DFT results

- TiVFeCo in #216: r2SCAN (remark: doubtful) unit-cell edge length a 5.867 angstrom
- PtAu₂ in #164, neutral interstitial oxygen (Oᵢ), 27-atom simulation cell: rMS-RPBEl electronic density of states near the Fermi level (within about 0.4 eV) 0.444 states/eV per atom